According to phonons alone in r²SCAN, at 300 K, Ca₇YPd₈ (Pmm2) has an electron MFP at 300 K (r²SCAN, incl. SOC correction if any) of 27.6 nm and a ρ_ph(300 K) from r2SCAN with any SOC correction of 13.64 μΩ·cm. According to phonons alone in r²SCAN, at 300 K, Y₅In₂O₂ (Imma) has an electron MFP at 300 K (r²SCAN, incl. SOC correction if any) of 3.7 nm and a ρ_ph(300 K) from r2SCAN with any SOC correction of 110.86 μΩ·cm. At the phonons alone in r²SCAN, at 300 K level, Mg2AlB4O (R-3m) shows an electron MFP at 300 K (r²SCAN, incl. SOC correction if any) of 66.6 nm and a ρ_ph(300 K) from r2SCAN with any SOC correction of 6.05 μΩ·cm. At the phonons alone in r²SCAN, at 300 K level, RuB (P6₃/mmc) shows an electron MFP at 300 K (r²SCAN, incl. SOC correction if any) of 2.7 nm and a ρ_ph(300 K) from r2SCAN with any SOC correction of 23.34 μΩ·cm.